Simulation summary

* ordered Al0.75In0.25N (Pm-3m), neutral N vacancy defect (v_N) (next to 6 Al), 32 atoms per supercell: PBE average outward relaxation of the first-neighbor shell around the defect 0.049 Å, max. displacement of host atoms 0.049 Å
* ordered Zr0.8Ti0.2C (C2/m), neutral C vacancy defect (v_C) (next to 2 Ti and 4 Zr), 30 atoms per supercell: PBEsol average outward relaxation of the first-neighbor shell around the defect 0.097 Å, max. displacement of host atoms 0.152 Å